HSE06 on r2SCAN geometries predicts that an O atom (bonded to 1 In and 2 Ga; 2.70 Å from the defect) at an O vacancy holding one H (charge +1; as H on metal; the missing O was bonded to 2 In and 2 Ga; nearest metals Ga at 1.9 Å, In at 2.3 Å, Ga at 2.5 Å, In at 2.8 Å and Ga at 3.6 Å) in amorphous In-Ga-Zn oxide (In:Ga:Zn = 2:3:1) (remark: such values missed their lab check; a learned potential made the glass) has a C_Q(¹⁷O) of 3.59 MHz.